Calculated properties

compound & system & theory & remark & intensity-weighted band centre (harmonic) [cm-1] \\
\hline
α-cristobalite SiO$_2$(101) surface with 4.9 single silanol groups per nm² & band of the bend of OH bonded to Si (mixed with the Si-O stretch of OH bonded to Si; motion of the slab's own bonds; the 3rd highest in wavenumber of 3 such; 2 modes per cell) at the reacting site before the step Hf-O-H* + ZrCl4 → Hf-O-ZrCl3* + HCl (earlier: HfCl4 binds at O-H and loses Cl as HCl, then H2O replaces the grafted group's Cl with OH, releasing HCl (three times)), 1.6 nm² supercell & rev-vdW-DF2 & such values missed their lab check in r2SCAN+rVV10 & 867 \\